First-principles data

InGa4BP6 [P3m1], Sn substituting for P (site 5 of 6), 1 in 24 by r2SCAN+rVV10 -> calculated gap between the highest occupied and lowest unoccupied levels 0.000 eV
CdCoC2O6 [R-3, No. 148], neutral Cd-on-Co antisite, 40 atoms per supercell by HSE -> calculated gap between the highest occupied and lowest unoccupied levels 4.392 eV, total spin moment per cell 9 μ_B, maximum site-projected spin moment 2.705 μ_B
HfZrZn2 [P4/mmm, No. 123], neutral Zn-on-Hf antisite, 32 atoms per supercell by HSE -> calculated gap between the highest occupied and lowest unoccupied levels 0.000 eV
NaLi2CrO4 [I-42m, No. 121] by HSE -> calculated gap between the highest occupied and lowest unoccupied levels 2.165 eV, maximum site-projected spin moment 0.967 μ_B
Ga7P3As3Sb [Cm, No. 8], neutral interstitial As, 42 atoms per supercell by HSE -> calculated gap between the highest occupied and lowest unoccupied levels 0.000 eV
Y2VO5 [C2/c, No. 15], Ca replacing vanadium, 1 out of 4 by revM06 -> calculated gap between the highest occupied and lowest unoccupied levels 4.850 eV, total spin moment per cell 1 μ_B, maximum site-projected spin moment 0.983 μ_B
Ga6N4PAs [P3m1, No. 156], Sn replacing Ga (site 5 of 6), 1 out of 18 by GGA-PBEsol -> calculated gap between the highest occupied and lowest unoccupied levels 0.000 eV
Ga3Se2S [P3m1, No. 156] by vdW-DF2 -> calculated gap between the highest occupied and lowest unoccupied levels 0.118 eV
SnGeO4 [Pmmm], Bi substituting for Sn (site 2 of 2), 1 in 6 by GGA-PBEsol -> calculated gap between the highest occupied and lowest unoccupied levels 0.000 eV
Ga3AlN2P2 [Amm2], neutral Al-on-Ga antisite (site 2 of 2), 32-atom cell by optB86b-vdW -> calculated gap between the highest occupied and lowest unoccupied levels 0.000 eV
Ca3Cu2Zn2P4 [P-3m1, No. 164], neutral Zn-on-P antisite (4-fold site), 44 atoms per supercell by DFT-LDA -> calculated gap between the highest occupied and lowest unoccupied levels 0.000 eV
UPb2TeO8 [P2_1/c, No. 14], neutral missing O atom (site 3 of 4), 24 atoms per supercell by r²SCAN -> calculated gap between the highest occupied and lowest unoccupied levels 0.289 eV
CuPN2 [I-42d, No. 122], W replacing Cu, 1 out of 8 by HSE -> calculated gap between the highest occupied and lowest unoccupied levels 0.000 eV
AgC4NH3I [P-1, No. 2], Ga replacing C (site 3 of 4), 1 out of 16 by HSE06+D3(BJ) -> calculated gap between the highest occupied and lowest unoccupied levels 1.288 eV, total spin moment per cell 1 μ_B, maximum site-projected spin moment 0.232 μ_B
CdMg4ZnO6 [Cm], neutral Cd interstitial, 36-atom cell by DFT-LDA -> calculated gap between the highest occupied and lowest unoccupied levels 1.004 eV
MgCdHg6S8 [P-42m], Br substituting for S (next to 1 Cd and 3 Hg), 1 in 16 by SG4 -> calculated gap between the highest occupied and lowest unoccupied levels 0.000 eV